Simulation summary

Compound & Symmetry & Theory & Remark & Result \\
\hline
Zr2AgN & Cmcm & DFT-r2SCAN & - & elastic stiffness C44 83.6 GPa; elastic stiffness C55 87.0 GPa; elastic stiffness C66 31.1 GPa \\
tetragonal BiCoSbO6 & No. 102 & r²SCAN+U & - & avg. Bader charge (Bi) 2.63 e; avg. Bader charge (Co) 1.49 e; avg. Bader charge (Sb) 3.07 e; avg. Bader charge (O) -1.20 e \\
La2RuAu & P4/mmm & DFT-r2SCAN & - & reflectance trough wavelength 670 nm; R_min at the reflectivity dip 52 % \\
cubic SrPt4Ag & No. 216 & DFT-r2SCAN & metallic, and in good metals electrons carry most of the heat & electronic part of the thermal conductivity at 300 K derived from the electrical resistivity via the W–F law 29 W m-1 K-1; ratio of bulk modulus to shear modulus 2.59; longitudinal elastic wave velocity (v_l) 3.98 km/s; transverse wave speed c_T 2.01 km/s; average sound speed v_avg 2.25 km/s; characteristic Debye temperature Θ 254 K; minimum lattice contribution to the thermal conductivity 0.64 W m-1 K-1 \\